Calculated properties

r²SCAN gives scandium digermanide (ScGe2) (space group C2/c) a near-Fermi-level density of states (DOS, window half-width ≈ 0.4 eV) of 0.381 states/eV per atom.
HSE predicts that a TiSiSb(100) slab (space group P4/nmm) (thickness t = 7.2 Å) (remark: doubtful: it includes the strain energy of another functional's geometry) has a surface energy per unit area of 1.49 J m-2.
SOGGA gives the (100) surface of Y4N3 (yttrium nitride) (space group I4/mmm) (thickness t = 4.9 Å) a calculated band gap of 0.00 eV.
r²SCAN gives the (100) surface of Zr2Rh2Ag (space group P4/mbm) (7.5 Å film) (remark: doubtful) a near-Fermi-level density of states (DOS, window half-width ≈ 0.2 eV) of 0.849 states/eV per atom.
r²SCAN predicts that the (11-20) surface of LaYGa2Al2 intermetallic (space group P-3m1) (thickness t = 4.3 Å) has a surface energy per unit area of 1.25 J m-2.
GGA-PBEsol gives Zn replacing Mg (Zn_Mg) in CaMg2Pd9 intermetallic (space group P4/mmm) (substitution level 1/4) an energy of substitution of 0.66 eV.
MACE-MPA-0 (machine-learned potential) predicts that the (100) surface of SrCo2PAs (space group I4mm) (3.8 Å film) has a surface energy per unit area of 1.12 J m-2.
r²SCAN predicts that Au replacing Ni (Au_Ni) in Co4NiAg3 intermetallic (space group Pmm2) (substitution level 1/4) has a near-Fermi-level density of states (DOS, window half-width ≈ 0.4 eV) of 0.705 states/eV per atom, a degree of spin polarisation around EF of -60.08 %, a M_tot per cell of 32.15 μB and a maximum local spin moment of 2.049 μB.
HSE gives Ca replacing Mg (Ca_Mg) in Mg2LaPt2 intermetallic (space group P2/m) (substitution level 1/12) (remark: doubtful: it includes the strain energy of another functional's geometry) an energy of substitution of 0.84 eV.
GGA-PBEsol gives Be substituting for Fe in L12 Ni3Fe (space group Pm-3m) (1 in 8) an energy of substitution of -0.49 eV.
rev-vdW-DF2 gives Br replacing S (Br_S) (site 1 of 7) in Mo2Nb2S7Se (space group P3m1) (substitution level 1/21) a near-Fermi-level density of states (DOS, window half-width ≈ 0.4 eV) of 0.350 states/eV per atom.
r²SCAN predicts that a neutral O-site vacancy (V_O) (next to 1 Fe and 1 Ta) in barium iron tantalate (Ba2FeTaO6) (space group P4/mmm) (periodic cell with 30 atoms) (remark: not the ground state; doubtful: the run may have ended in a false, metastable or unconverged electronic or spin state) has a near-Fermi-level density of states (DOS, window half-width ≈ 0.4 eV) of 0.157 states/eV per atom, a degree of spin polarisation around EF of -52.28 %, a M_tot per cell of 12.37 μB and a maximum local spin moment of 3.716 μB.
HSE predicts that WRhPtNi intermetallic (space group I-4m2) has a calculated band gap of 0.00 eV.
MACE-MPA-0 (machine-learned potential) gives CsTl2NbTe4 (cesium thallium niobium telluride) (space group I-42m) a volume of 41.7 Å^3/atom.
PET-OMat-S (machine-learned potential) predicts that SnGe3S2Se2 (space group R3m) has a modulus of rigidity (Hill average) of 19.36 GPa, an E_VRH of 48.85 GPa, an elastic modulus C11 of 77.26 GPa, an elastic modulus C12 of 21.75 GPa, an elastic modulus C13 of 26.08 GPa and an elastic modulus C33 of 32.38 GPa.
rVV10 predicts that Nb2WMoSe8 (niobium tungsten molybdenum selenide) (space group P1) has a near-Fermi-level density of states (DOS, window half-width ≈ 0.4 eV) of 0.563 states/eV per atom.
optPBE-vdW predicts that the (10-10) surface of Pb6STe5 (space group P-3m1) (11.7 Å film) has an ionisation energy of 4.79 eV.
HSE predicts that Mg replacing Ag (Mg_Ag) in SnCdAg2S3Se (space group Cm) (substitution level 1/8) has a calculated HOMO-LUMO energy gap ΔEHL of 0.000 eV.
GGA-PBEsol predicts that the (100) surface of RbBa2TaO5 (rubidium barium tantalum oxide) (space group Immm) (thickness t = 6.1 Å) has a surface energy per unit area of 0.79 J m-2.
GGA-PBEsol gives Au replacing Pt (Au_Pt) in YbPt2 intermetallic (space group Fd-3m) (substitution level 1/16) (remark: doubtful) a near-Fermi-level density of states (DOS, window half-width ≈ 0.4 eV) of 4.511 states/eV per atom.
PET-OMAD-S (machine-learned potential) predicts that Sn substituting for Sb in Ti6VSb2 (space group P-62m) (1 in 6) has an energy of substitution of 0.52 eV.
GGA-PBEsol gives the (010) surface of CaLa2Zn intermetallic (space group Immm) (thickness t = 10.8 Å) a surface energy per unit area of 0.72 J m-2.
GGA-PBEsol gives the (101) surface of Hf5Fe4Pd intermetallic (space group P4/mmm) (thickness t = 9.1 Å) a near-Fermi-level density of states (DOS, window half-width ≈ 0.2 eV) of 0.820 states/eV per atom.
GGA-PBEsol predicts that RuKTeO6 (space group P312) (remark: not the ground state; doubtful: the moment doesn't fit the electron count, so bands are partly filled on this k-mesh) has a near-Fermi-level density of states (DOS, window half-width ≈ 0.4 eV) of 0.334 states/eV per atom, a degree of spin polarisation around EF of 48.27 % and a maximum local spin moment of 1.444 μB.